## orthorhombic cadmium metastannate
DFT-PBEsol results
remark: doubtful: it includes the strain energy of another functional's geometry
structural energy difference relative to the C2/m form: -80.92 meV per atom

## monoclinic LiAsSe<sub>2</sub> (Cc)
DFT-PBE results
remark: doubtful: it includes the strain energy of another functional's geometry
structural energy difference relative to the C2/m form: -13.16 meV per atom

## CaIrO3-type gallia (Cmcm)
PBEsol+D3(BJ) results
remark: doubtful: it includes the strain energy of another functional's geometry
structural energy difference relative to the C2/m form: 233.8 meV per atom

## monoclinic Sr<sub>2</sub>InTaO<sub>6</sub> (strontium indium tantalum oxide) (P2<sub>1</sub>/c)
DFT-PBEsol results
structural energy difference relative to the C2/m form: -5.45 meV per atom

## rhombohedral aluminium oxide (R-3)
vdW-DF results
structural energy difference relative to the C2/m form: 81.19 meV per atom

## orthorhombic HZO (Cmmm)
WC results
remark: doubtful: it includes the strain energy of another functional's geometry
structural energy difference relative to the C2/m form: 12.80 meV per atom

## rhombohedral intermetallic InGa (R-3m)
DFT-PBE results
structural energy difference relative to the C2/m form: -1.62 meV per atom

## cubic bismuth monoiodide (Pm-3m)
LDA (VWN) results
remark: doubtful: it includes the strain energy of another functional's geometry
structural energy difference relative to the C2/m form: 451.1 meV per atom

## CuIn3 (P63/mmc)
MACE-MPA-0 (machine-learned potential) results
structural energy difference relative to the C2/m form: 68.28 meV per atom

## cubic zirconium oxide
rigid-ion Morse (force field) results
structural energy difference relative to the C2/m form: -132.6 meV per atom

## rhombohedral indium monotelluride (R3m)
PBEsol+D3(BJ) results
remark: doubtful: it includes the strain energy of another functional's geometry
structural energy difference relative to the C2/m form: 28.18 meV per atom

## SnSi2 (Fm-3m)
GFN1-xTB (tight binding) results
structural energy difference relative to the C2/m form: 772.7 meV per atom